Formula  Space group  System  Theory  Remark  Result
V2CrFe  Fm-3m  -  MACE-MPA-0 (machine-learned potential)  -  average volume per atom 12.1 Å³/atom
Ca2AlBiO6  I4/m  -  DFT-HSE06  -  calculated smallest direct gap 3.054 eV
MgNb2Pt4Zn  R-3m  -  MS-PBEl  -  calculated band gap 0.00 eV
FeMn2Te4  C2/m  -  PET-OMat-S (machine-learned potential)  without LO-TO splitting  highest phonon wavenumber at q = 0 (without LO–TO splitting) 192 cm⁻¹
antiperovskite Co4N  -  under uniaxial strain of +2% in the [001] direction  SevenNet-l3i5 (machine-learned potential)  -  E(ε) − E(0) 1.642 meV per atom; tension-positive uniaxial stress 2.570 GPa
Rb2SiH6  Fm-3m  -3% biaxial strain in the (111) plane  mTASK  -  directionally averaged hole effective mass (harmonic mean) 2.562 mₑ
Sc4Pd4SnPb  P4/mnc  -  DFT-r2SCAN  -  average volume per atom 19.3 Å³/atom
Nb2WMoSe8  Pmm2  under uniaxial strain of +1.5% in the [100] direction  rev-vdW-DF2  -  average volume per atom 21.4 Å³/atom
Cd2HgSnTe4  P1  -  DFT-r2SCAN  -  calculated smallest direct gap 1.101 eV
RbAu2PSe4  I222  -  MVS  -  directionally averaged hole effective mass (harmonic mean) 0.648 mₑ
Ca2Y3LuO8  Cm  -  DFT-HSE06  -  calculated smallest direct gap 4.835 eV
In2Ge2Te7  Fd-3m  -  SevenNet-0 (machine-learned potential)  -  formation enthalpy -0.01 eV/atom
NaBiS2  Cm  -  DFT-HSE06  -  average volume per atom 24.6 Å³/atom
TiV2CrN4  Imma  ordering with Imma symmetry, 62% of pairs unlike  DFT-PBEsol  doubtful  average volume per atom 8.7 Å³/atom
Li12As2BiP  Imm2  under uniaxial strain of -1.2% in the [010] direction  DFT-r2SCAN  -  E(ε) − E(0) 0.947 meV per atom; tension-positive uniaxial stress -1.179 GPa
1T-PtSe2  P-3m1  under biaxial strain of +2.25% in the (0001) plane  DFT (LDA)  -  lowest optical phonon frequency at Γ (imaginary shown as negative) 159.2 cm⁻¹
LiHfRhGe  F-43m  -  DFT-PBEsol  -  electron effective mass m* 0.56 mₑ
Sr2MoO5  I4mm  at the lattice parameters of Ba2MoO5  DFT-PBEsol  doubtful  electron effective mass m* 7.59 mₑ
Hf2V3Rh  R-3m  under biaxial strain of -1% in the (0001) plane  DFT-r2SCAN  -  ε⊥ (normal to the (0001) plane) 1.004 %
Na2HgMnCl6  R3  -  DFT-PBEsol  doubtful  unit-cell edge length c 17.70 angstrom
Sn3Bi4  P-43m  at 2 GPa  DFT-PBEsol  -  average volume per atom 34.5 Å³/atom
Y4PdCu2Zn  R-3m  -  optB86b-vdW  doubtful: it includes the strain energy of another functional's geometry  formation enthalpy -0.46 eV/atom
HfZrPt2AlBi  I-4  +2% uniaxial strain along [001]  DFT-HSE06  -  calculated smallest direct gap 1.201 eV
InGaS2Se  Cmc21  -  DFT-r2SCAN  -  electron effective mass m* 0.21 mₑ